DFT results

- chalcopyrite magnesium silicon phosphide: PET-OMat-S+D3(BJ) (machine-learned potential) Hill-averaged shear modulus GH 32.50 GPa, Hill Young's modulus EH 85.41 GPa, C11 127.8 GPa, C12 57.95 GPa, C13 66.57 GPa, C33 76.27 GPa
- SnKH (100) in Ama2, 11.7 Å thin film: sX-LDA (remark: doubtful: it includes the strain energy of another functional's geometry) surface energy γ 0.45 J m⁻²
- KNa2ScI6 in R3, neutral Na vacancy (site 1 of 2), 30-atom cell, from the pure elements: N12 (remark: doubtful: it includes the strain energy of another functional's geometry) formation energy E_f 2.97 eV
- Ga₇Ag₂Sr₃ in C2/m: hybrid DFT (HSE06) density of states within about 0.4 eV of the Fermi energy 0.324 states/eV per atom
- AlCu₂Ni (100) in I-4m2, 5.4 Å thin film: WC WF 4.61 eV
- cubic perovskite Rh₃ScB, neutral interstitial Rh, periodic cell with 35 atoms: DFT (r2SCAN) density of states within about 0.4 eV of the Fermi energy 0.539 states/eV per atom
- CoBaP₂O₇ in P-1, N atom occupying an O lattice site (site 2 of 7), 7.14% N doping: r2SCAN+rVV10 net μ_spin per cell 7 μB, maximum atom-resolved spin moment 2.775 μB
- Al2O3 in P21/c, (001) surface, 10.1 Å film: DFT-PBEsol surface energy γ 1.42 J m⁻²; vs expt.: Al2O3 (phase not stated): mean surface energy 0.905 J/m² (polycrystal)
- NpAsS (100) in P4/nmm, 3.8 Å thin film: DFT-PBEsol mean nearest-neighbor separation 2.597 Å, vertical distance between the film's topmost and bottommost nuclei 3.103 Å, shortest nearest-neighbor distance 2.540 Å
- MnAu3 in I4/mmm: DFT (r2SCAN) net magnetization 1.11 μ_B/atom
- Cr₂GaC (chromium gallium carbide) in R3m: DFT-PBEsol Debye temperature from elastic wave velocities 658.6 K
- TiHf₃Se₆Te₂ in P2/m, I atom occupying a Te lattice site, 1 of 4 replaced: OFR2 density of states within about 0.4 eV of the Fermi energy 0.359 states/eV per atom
- Zn₃La₅ in P4/mmm, Al atom occupying a Zn lattice site (site 1 of 2), 1 of 12 replaced: hybrid DFT (HSE06) density of states within about 0.4 eV of the Fermi energy 0.796 states/eV per atom
- Ir₂ZnSe₄ in I4₁/amd, S atom occupying a Se lattice site, 1 of 16 replaced: r2SCANh computed largest gap near EF 1.518 eV, computed occupied-unoccupied gap 1.518 eV
- InTi₃N in C2/m: DFT-PBEsol (remark: without LO-TO splitting) top zone-centre optical mode 615 cm^-1
- Mo₂NbTiN₄ (11-20) in P-6m2, 4.3 Å thin film: DFT (r2SCAN) WF 3.74 eV
- Ru₂ZrBa₃O₉ in P6₃/mmc, W atom occupying a Ru lattice site, 1 of 4 replaced: BEEF-vdW density of states within about 0.4 eV of the Fermi energy 0.361 states/eV per atom
- ordered GaSe₀.₅S₀.₅ in R3m, nanosheet, 3-layer: rev-vdW-DF2 (remark: doubtful) CBM depth below vacuum 4.78 eV
- Si3CGe2 in Cm, neutral Si vacancy (site 2 of 3), 36-atom cell: HSE03 density of states within about 0.4 eV of the Fermi energy 0.081 states/eV per atom
- ordered In₀.₅Al₀.₅Se (010) in P-1, 10.1 Å thin film: TM (remark: doubtful: it includes the strain energy of another functional's geometry) surface energy γ 0.23 J m⁻²
- Pt4NiPd5Cu2 in I4/mmm: MACE-MPA-0 (machine-learned potential) atomic volume 14.6 A^3/atom
- Al₄CoRh₂Ir in R-3m: DFT-PBEsol density of states within about 0.2 eV of the Fermi energy 0.394 states/eV per atom
- NbTaSc₂Ge₂ (001) in P-4m2, 14.7 Å thin film: DFT (r2SCAN) WF 2.58 eV
- YbH₂O₂Cl (010) in P2₁/m, 7.0 Å thin film: r2SCAN+D3(BJ) (remark: 4f levels left out) IP 7.46 eV